Simulation summary

Within r²SCAN, Ni3Ag5Au4In4 [P-43m] is found to have a volumetric mass density of 12.06 g cm⁻³, a mean nearest-neighbor separation of 2.762 Å, a length of lattice vector a of 6.466 Å, an average nearest-neighbor distance around Ni (CN = 8) of 2.777 Å and an average nearest-neighbor distance around Ag (CN = 8) of 2.814 Å.